{"formula": "(110) Fr3Bi surface", "sg": "Fm-3m, no. 225", "case": "film 9.9 angstroms in thickness", "xc": "r2SCAN+SOC", "remark": "doubtful", "electronic density of states near the Fermi level (within about 0.2 eV) [states/eV per atom]": 0.588}
{"formula": "MgSc2B6", "case": "thin film exposing the (10-10) face, ~14 Å slab cut parallel to {11-20} of the hexagonal parent structure, with Zr occupying the outermost Sc sites", "xc": "DFT (r2SCAN)", "electronic density of states near the Fermi level (within about 0.2 eV) [states/eV per atom]": 0.251}
{"formula": "(001) Ta3Nb8 surface", "sg": "C2/m, no. 12", "case": "film 6.2 angstroms in thickness", "xc": "DFT-PBEsol", "electronic density of states near the Fermi level (within about 0.2 eV) [states/eV per atom]": 1.065}
{"formula": "(100) BaPt2GeBi surface", "sg": "P21/m, no. 11", "case": "film 19.1 angstroms in thickness", "xc": "r2SCAN+SOC", "electronic density of states near the Fermi level (within about 0.2 eV) [states/eV per atom]": 0.438}
{"formula": "Heusler UNi2Sn", "xc": "DFT (r2SCAN)", "electronic density of states near the Fermi level (within about 0.2 eV) [states/eV per atom]": 0.971, "Fermi velocity averaged over the Fermi surface [10⁵ m/s]": 2.208}
{"formula": "LaYAl2", "sg": "P4/mmm", "case": "(110) surface, 15.5 Å film", "xc": "DFT (LDA)", "electronic density of states near the Fermi level (within about 0.2 eV) [states/eV per atom]": 0.547}
{"formula": "Mg3PdIn", "sg": "C2/m", "xc": "DFT (r2SCAN)", "electronic density of states near the Fermi level (within about 0.2 eV) [states/eV per atom]": 0.267}
{"formula": "(110) L10 CoNi surface", "case": "film 5.1 angstroms in thickness", "xc": "WC", "electronic density of states near the Fermi level (within about 0.2 eV) [states/eV per atom]": 1.566, "DOS spin polarization near EF [%]": -78.13, "largest local spin magnetic moment μ_spin [μB]": 1.907}
{"formula": "NiAu4Cu5", "sg": "P4/mmm, no. 123", "xc": "BEEF-vdW", "electronic density of states near the Fermi level (within about 0.2 eV) [states/eV per atom]": 0.352}
{"formula": "(010) RuRh2Co2Al5 surface", "sg": "Cm, no. 8", "case": "film 6.2 angstroms in thickness", "xc": "r2SCAN+rVV10", "electronic density of states near the Fermi level (within about 0.2 eV) [states/eV per atom]": 0.602}
{"formula": "Pd4Au4Bi", "case": "thin film exposing the (100) face, ~9 Å thick, indexed on the ordered crystal's axes, outermost Au replaced by Cd", "xc": "EV93", "electronic density of states near the Fermi level (within about 0.2 eV) [states/eV per atom]": 0.532}
{"formula": "(110) Ta2MoPd surface", "sg": "P4/mmm, no. 123", "case": "film 9.1 angstroms in thickness", "xc": "DFT (r2SCAN)", "remark": "doubtful", "electronic density of states near the Fermi level (within about 0.2 eV) [states/eV per atom]": 0.656}
{"formula": "rammelsbergite (NiAs2)", "sg": "Pnnm, no. 58", "case": "(100) surface plane, film 11.8 angstroms in thickness", "xc": "DFT (LDA)", "electronic density of states near the Fermi level (within about 0.2 eV) [states/eV per atom]": 0.347}
{"formula": "La2SbSe", "case": "thin film exposing the (11-20) face, ~9 Å thick ({110} of the parent cubic lattice)", "xc": "hybrid DFT (HSE06)", "electronic density of states near the Fermi level (within about 0.2 eV) [states/eV per atom]": 0.389}
{"formula": "(100) HfZrSn surface", "sg": "P4/nmm, no. 129", "case": "film 6.1 angstroms in thickness", "xc": "DFT-PBEsol", "electronic density of states near the Fermi level (within about 0.2 eV) [states/eV per atom]": 1.624}
{"formula": "(10-11) IrPd2Sn4 surface", "sg": "R-3m, no. 166", "case": "film 10.8 angstroms in thickness", "xc": "DFT (r2SCAN)", "electronic density of states near the Fermi level (within about 0.2 eV) [states/eV per atom]": 0.488}